First-principles data

Cs2AlVTe4 (space group C2) by HSE12s => net spin moment 0.2 μ_B/atom
Cr3MnIn2 (space group P4mm) by r²SCAN+SOC (remark: doubtful) => net spin moment 2.1 μ_B/atom
RuLaBa2O6 (space group P-1) by PBEsol (remark: not the ground state) => net spin moment 0.3 μ_B/atom
MoAu5 (space group C2/m) by r²SCAN => net spin moment 0.2 μ_B/atom
ordered TiGa0.5Al0.5 (space group Fm-3m), on the lattice of Sc2GaAl by MS-B86bl => net spin moment 0.4 μ_B/atom
V2BaF6 (space group P-31m) by r²SCAN+D3(BJ)-ATM (remark: not the ground state) => net spin moment 0.7 μ_B/atom
Ti6Mn4FeRu (space group I4/mmm) by optB88-vdW => net spin moment 0.2 μ_B/atom
V3SnCGe3 (space group P3m1), on the lattice of SnSi3CGe3 by AM05 => net spin moment 0.3 μ_B/atom
MnCoB (space group Ima2) by PBEsol+SOC => net spin moment 1.0 μ_B/atom
NiTiAs (space group P63/mmc), on the lattice of HfNiAs by HSE06 => net spin moment 0.1 μ_B/atom
CoMoNb2 (space group P4/mmm), +3.6% uniaxial strain along [001] by r²SCAN+rVV10 => net spin moment 0.3 μ_B/atom
Fe2As (space group P4/nmm) by HSE06 => net spin moment 2.1 μ_B/atom
Ru2MnV (space group P4/mmm) by r²SCAN => net spin moment 1.0 μ_B/atom
Fe5Mn3 (space group R32) by r²SCAN => net spin moment 3.1 μ_B/atom
Cr2Pt4NiPd (space group I4/mmm) by r²SCAN => net spin moment 0.9 μ_B/atom
OsNaF6 (space group R-3) by PBEsol => net spin moment 0.4 μ_B/atom
CoMo (space group P4/mmm), on the lattice of MoIr by optB88-vdW => net spin moment 0.0 μ_B/atom
MnFrCl3 (space group P63/mmc) by optB86b-vdW+U (remark: not the ground state) => net spin moment 1.0 μ_B/atom
Mn2GaC MAX phase (space group P63/mmc) by r²SCAN+SOC => net spin moment 1.2 μ_B/atom
Co3Si (space group Pm-3m) by PBEsol => net spin moment 0.3 μ_B/atom
FeNi2S4 (space group C2/m) by r²SCAN (remark: doubtful) => net spin moment 0.3 μ_B/atom
Cu3CoPr2B4 (space group C222) by PBEsol+SOC => net spin moment 0.4 μ_B/atom
Ni3Rh (space group I4/mmm), on the lattice of CoNi3 by HSE06 => net spin moment 1.0 μ_B/atom
Ba2CeRuO6 (space group Fm-3m) by rev-vdW-DF2+SOC => net spin moment 0.2 μ_B/atom
AlTiRu (space group I4mm) by PBEsol+SOC => net spin moment 0.2 μ_B/atom
LiFeCl6 (space group P-1) by optPBE-vdW => net spin moment 0.0 μ_B/atom
In3Co2 (space group P-3m1) by SCAN => net spin moment 0.5 μ_B/atom
Ag2RuBr6 (space group R-3) by r²SCAN => net spin moment 0.2 μ_B/atom
AlFe (space group Cmcm) by PBEsol+SOC => net spin moment 0.8 μ_B/atom
CoTi2Si (space group F-43m), on the lattice of Ti2CoGa by PBEsol => net spin moment 0.7 μ_B/atom
FeVF6 (space group R-3), -1% biaxial strain in the (0001) plane by MS-PBEl => net spin moment 0.4 μ_B/atom
NiFeP (space group P-62m), +1.8% shear strain between [11-20] and [0001] by LDA => net spin moment 0.4 μ_B/atom